Q: What does r²SCAN+rVV10 give for In on the Ge site (In(Ge)) in ordered GeSe0.25S0.75 (P-1) (an ordered alloy, on the 2i site with 3 S neighbours at a mean 2.44 Å)?
A: The Bader charge of the In atom in charge state 0 is 0.97 e and the Bader charge of the In atom in charge state -1 is 0.75 e.